## Y2Ge5 (Pmmn), dilute Cd solute
r²SCAN results
solution energy of Cd: 0.46 eV
Cd solution enthalpy at saturation: 0.46 eV
ΔV_rel(Cd): 6.4 Å³

## TiCr2 (Fd-3m), dilute Cd solute
r²SCAN results
solution energy of Cd: 2.19 eV
Cd solution enthalpy at saturation: 2.45 eV
ΔV_rel(Cd): 2.0 Å³

## Zr₄N (Cmce), dilute Cd solute
r²SCAN results
solution energy of Cd: 0.90 eV
Cd solution enthalpy at saturation: 1.36 eV
ΔV_rel(Cd): -2.9 Å³

## V₈C₇ (P4₃32), dilute Cd solute
r²SCAN results
solution energy of Cd: 4.26 eV
Cd solution enthalpy at saturation: 4.26 eV
ΔV_rel(Cd): 6.1 Å³